Computed values

compound	case	method	remark	Si···Si separation between the attacked centre and the departing atom [Å]	internuclear distance r between the attacked silicon and the oxygen of the attacking molecule [Å]	separation between the incoming molecule's O and the transferred H [Å]	distance between the leaving-group silicon and the transferring hydrogen [Å]
hydrogenated amorphous silicon-carbon alloy (a-SiC:H) with 42 at.% H (model composition Si40C44H60)	reaction Si-Si + CH3OH → Si-OCH3 + H-Si of one molecule with one Si-Si bond, at one 2.38 Å bond picked as typical, with the attacked Si bonded to 3 C and 1 Si, and the leaving Si to 3 C and 1 Si at angles of 97°, 109° and 115° to the bond, with the molecule beside it, before it reacts	r2SCAN+rVV10	the glass is a bond-switching model	2.38	5.07	0.97	4.71